Formula & Space group & System & Method & Remark & Result \\
\hline
amorphous Ga-Zn mixed oxide with a molar Ga-to-Zn ratio of 1:5 & - & Zn atom (bonded to 4 O; 2.95 Å from the defect) at interstitial H (charge -1; as H on metal; nearest metals Ga at 1.6 Å, Zn at 2.0 Å, Zn at 2.8 Å, Zn at 2.9 Å and Zn at 3.1 Å) & LAK on r²SCAN geometries & such values missed their lab check; a learned potential made the glass; usually not the lowest form at this charge; includes a lasting rearrangement of the glass & quadrupole coupling C_Q of ⁶⁷Zn -9.4 MHz \\
Si(110), with one H on each top Si atom & - & etch step (*Si)(*SiH)SiF2 + H2O(g) → (*Si)SiF2(OH) + *SiH2 (H2O breaking the Si-Si chain bond; once the site has reacted with 1 HF), 1.25 nm² cell & r²SCAN+rVV10 & - & Si-O distance at the transition state (a bond that the reaction forms) 1.83 Å; Si-H distance at the transition state (a bond that the reaction forms) 1.81 Å; O-H distance at the transition state (a bond that the reaction breaks) 1.22 Å; Si-Si distance at the transition state (a bond that the reaction breaks) 2.84 Å; lower bound on the transition state's imaginary frequency 1074 cm-1 \\
the gas-phase dissociative ionization e⁻ + ZrF4(PH3) → ZrF4⁺ + PH3 + 2 e⁻ & - & - & ωB97M-V//ωB97X-D3(BJ) & not checked against measurements & thermochemical threshold energy at 0 K 14.16 eV \\
the gas-phase dissociation IrF6 → IrF5 + F & - & - & PBE0-D3(BJ)//ωB97X-D3(BJ) & not checked against measurements; includes a large, rough spin-orbit shift & bond dissociation energy at 0 K 3.08 eV \\
rutile (titanium dioxide) & - & Mg$_{\mathrm{Ti}}$ defect & DFT-HSE06 & a further charge may be stable & highest stable charge 0.00 e; lowest stable charge -2 e \\
bixbyite indium oxide & - & Fe$_{\mathrm{i}}$ defect, charge state +3, 5 unpaired electrons, free-carrier scattering neglected, defect concentration 1 × 10²⁰ cm⁻³ & PBEsol (partly with r²SCAN force constants) + T-matrix and Boltzmann transport & the same calculation in r2SCAN missed its lab check on dopants that give free carriers; the defect's scattering is probably a little low; leaves out scattering by the defect's spin or reorientation; rough, as an atom is too loosely held to be harmonic & reduction of the lattice thermal conductivity at 300 K 54 %; added thermal resistivity at 300 K 92 m K/kW \\
gallium nitride (GaN) & - & Na$_{\mathrm{Ga}}$ defect, charge 0, spin 1, about Cs symmetry, nucleus: Ga with 4 N at 1.89 to 1.98 Å, 4.8 Å from the atom with the most spin, mean of 3 alike & DD-PBE0 on HSE06 geometries & - & quadrupole coupling eQVzz/h of ⁶⁹Ga -18.5 MHz; net spin on the atom (in its Voronoi cell) 0.000 electrons \\
amorphous multicomponent oxide with In, Ga and Zn cations in a mole ratio of 2:1:1 & - & O atom (bonded to 3 In at 2.04 to 2.11 Å), undefected host, quenched structure no. 6 & DFT-r2SCAN & such values missed their lab check; a learned potential made the glass & quadrupole coupling C_Q of ¹⁷O 5.03 MHz; field-gradient asymmetry η 0.28 \\
Al$_2$O$_3$ (bulk) & R-3c & etch reaction 1/2 Al2O3(s) + 3 HCl(g) + TMEDA(g) → AlCl3(TMEDA)(g) + 1.5 H2O(g) (TMEDA = tetramethylethylenediamine) & HSE06-D3(BJ)//r²SCAN+rVV10 & only r2SCAN+rVV10 has a lab check's verdict & overall reaction energy per atom removed -0.29 eV \\
IGZO (InGaZnO$_4$) & P2/m & V$_{\mathrm{In}}$ defect, with an ordered cation distribution, In sublattice site surrounded by 6 O at 2.19 Å on average, net spin moment 1 μB when the charge is 0 and 2 μB when it is -1, in a metastable geometry when it is 0 & DFT-HSE06 & may be a broken-symmetry spin state; one charge is never the lowest (negative U); such values missed their lab check & effective phonon energy (charge 0, along the 0/-1 configuration coordinate) 26 meV; relaxation energy (charge -1, from the geometry of charge 0) 1.24 eV; Huang Rhys factor (charge -1, from the geometry of charge 0) 36; effective phonon energy (charge -1, along the 0/-1 configuration coordinate) 30 meV; emission width at 0 K (electron capture at charge 0) 0.43 eV \\
Ir(111)-(2×2)-O (θ = 1/4, fcc sites) & - & surface Ir atom (bonded to 9 Ir, and to Si of the adsorbate; 1.2 Å below the adsorbate-free surface's top heavy atom) beside intact adsorbed SiF2, areal coverage of 0.98 per square nanometer & r²SCAN ΔSCF on r²SCAN+rVV10 geometries & its lab check passed, but had no case like this; a bond of the surface opens & core-level Ir 4f7/2 binding energy (from the Fermi level, calibrated to one measured line) 60.26 eV; core-level Ir 4f7/2 binding-energy shift (relative to the substrate's own line) -0.54 eV; initial-state part of the Ir 4f7/2 shift (relative to the substrate's own line) -0.73 eV; final-state (screening) part of the Ir 4f7/2 shift (relative to the substrate's own line) 0.19 eV \\
gas-phase reaction [Ca(NH2)2]2 → 2 Ca(NH2)2 & - & - & ωB97M(2)//PBE0-D3(BJ) & not checked against measurements & dissociation enthalpy at 298 K 304.4 kJ/mol \\
bare NiAl(110) & - & N atom (bonded to 2 C, and to Al of the surface) of intact adsorbed pyridine, coverage 1.08 per nm² & RPBE ΔSCF on r²SCAN+rVV10 geometries & not checked against measurements & core-level N 1s binding-energy shift (relative to N bonded to 2 C in gaseous pyridine, after adding the adsorbate-free surface's work function) -0.62 eV \\
a-HfO$_2$ with an OH site density of 6.7 sites/nm² & - & reaction [C4H4N]* + HfCp(NMe2)3 → NMe2* + [C4H4N]Hf(C5H5)(NMe2)2 (HfCp(NMe2)3 = (cyclopentadienyl)tris(dimethylamido)hafnium) at a full inhibitor layer of pyrrole (bound by pyrrole + OH* → C4H4N* + H2O; 3.3 per nm²), less one molecule per cell,, 1.19 nm² supercell, gas pressure 10 Pa & transition-state theory on optB88-vdW//r²SCAN+rVV10 & not checked against measurements; one patch of a glass that a learned potential made; with estimated vibrations & Arrhenius activation energy of desorption of the gaseous product (250 °C) 1.37 eV; log10 of the rate constant of desorption of the gaseous product in s⁻¹ (250 °C) 7.2 \\
[Cd(C$_3$H$_4$N$_2$)(H$_2$O)$_5$]²⁺(aq) & - & octahedral, singlet, ligand bound by 1 ring N, protonated at ring N; ligand, in any protonation state: pyrazole & ωB97M-V/SMD//B3LYP-D4 with 12 explicit outer waters & - & total intrinsic atomic orbital charge on the outer waters 0.47 e \\
bare Mo(110) slab & - & C atom (bonded to H, 2 C and Hf; C-C 1.42 to 1.47 Å, C-Hf 2.47 Å) of intact adsorbed HfCp2Me2, areal coverage of 0.89 per square nanometer & r²SCAN+rVV10 & partly dissociated, with a bond stretched by over 18%; at best metastable, as a reacted form is lower & bond length C-H 1.09 Å; height above the adsorbate-free surface's top heavy atom 3.4 Å \\
(2×1) Ge(100) with one hydrogen atom chemisorbed on each atom of the surface dimers & - & etch step (*Ge)2(*GeH)GeF + H2O(g) → (*Ge)2GeF(OH) + *GeH2 (H2O breaking the Ge-Ge dimer bond), in-plane cell area of 1.28 nm² & HSE06-D3(BJ)//r²SCAN+rVV10 with a ωB97M-V cluster correction & not checked against measurements & adsorption energy before reaction (negative if bound) -0.35 eV; reaction energy (from the separated reactants to the product) -0.30 eV \\
gaseous GeF4(OMe2) & - & name: (dimethyl ether)tetrafluorogermanium & binary-encounter-Bethe (BEB) theory on Hartree-Fock orbitals with an ωB97M-V threshold & not checked against measurements & peak total electron-impact ionization cross section 12.4 Å²; electron energy at the peak of the ionization cross section 104 eV \\
low quartz (silica) & - & (B$_{\mathrm{Si}}$–V$_{\mathrm{O}}$) defect complex, charge 0, spin 1/2, about C1 symmetry, nucleus: B with 3 O at 1.36 to 1.37 Å, part of the defect, 3.6 Å from the atom with the most spin & DD-PBE0 on HSE06 geometries & - & isotropic ¹¹B hyperfine coupling a -0.82 MHz; axial ¹¹B hyperfine coupling b (A∥ = a + 2b) 0.86 MHz; quadrupole coupling eQVzz/h of ¹¹B 3.47 MHz; net spin on the atom (in its Voronoi cell) 0.022 electrons \\
gaseous MgCl(NCO)⁺ & - & doublet, cation of: chloro(isocyanato)magnesium & ωB97X-D3(BJ) & - & Hirshfeld charge on the Mg atom 0.93 e; Hirshfeld charge on the Cl atom -0.27 e; Hirshfeld charge on the isocyanato ligand 0.34 e; Hirshfeld spin population on the Mg atom 0.02; Hirshfeld spin population on the Cl atom 0.00; Hirshfeld spin population on the isocyanato ligand 0.98 \\
rhodium diselenide (RhSe$_2$) & Pnma & r2SCAN-relaxed structure, b < c < a & r²SCAN + spin-orbit coupling + Boltzmann transport with a constant mean free path & the same calculation in r2SCAN missed its lab check; it has a gap, or nearly one, in some functional, so may be no metal & ordinary weak-field Hall coefficient at 295 K (negative if electron-like) (field along a) -8.31 ×10⁻¹⁰ m³/C; ordinary weak-field Hall coefficient at 295 K (negative if electron-like) (field along b) -56.8 ×10⁻¹⁰ m³/C; ordinary weak-field Hall coefficient at 295 K (negative if electron-like) (field along c) -24.2 ×10⁻¹⁰ m³/C; ordinary weak-field Hall coefficient at 295 K (negative if electron-like) (averaged over directions) -29.8 ×10⁻¹⁰ m³/C \\
Ge-doped GaAs (F-43m, 3.4×10²⁰ cm⁻³, 1.56% of As sites substituted) & - & periodically repeated neutral dopants, lattice constants fixed at the undoped r2SCAN values, no SOC & LAK on r²SCAN geometries & not checked against measurements & energy of the conduction valley at L relative to the band edge (undoped host) 0.271 eV; change on doping in the energy of the conduction valley at L relative to the band edge -0.007 eV \\
aqueous [Si(C$_2$H$_4$NO$_2$)$_2$(OH)$_3$]⁻ ion & - & trigonal bipyramidal, singlet, ligand bound by 2 amine N; ligand, in any protonation state: glycinate & ωB97M-V/SMD//B3LYP-D4 with no outer waters & - & intrinsic atomic orbital charge on Si 1.83 e; mean intrinsic atomic orbital charge per glycinate ligand -0.59 e; mean intrinsic atomic orbital charge per hydroxide ligand -0.55 e; intrinsic atomic orbital charge on the most positive H 0.414 e \\
polycrystalline L12 Al3Sc interconnect line with a 1 nm nonconducting liner & - & trench twice as deep as wide, 295 K, diffuse walls, grain length three times the conductor's width & LAK + a Boltzmann-Landauer line model & not checked against measurements; some of the line model's inputs missed their lab checks; the grain boundaries' resistance may depend on the cell & resistance per length (12 nm wide trench) 942 Ω/μm \\